DFT results

clean W(110), reaction Hf(NMe2)4 → C8H23HfN4* + H* (by C-H scission; Hf(NMe2)4 = tetrakis(dimethylamido)hafnium) at a full inhibitor layer of butyl(dimethylamino)dimethylsilane (bound by SiMe2(nBu)(NMe2) → SiC8H20N* + ½ H2; 2.0 per nm²), 1.48 nm² cell by r2SCAN+rVV10 (remark: an unconfirmed saddle; the inhibitors move aside, over an unknown barrier) -> net Bader charge of the reacting W atom at the TS 0.22 e, net Bader charge of the reacting C atom at the TS 0.25 e, net Bader charge of the reacting H atom at the TS -0.23 e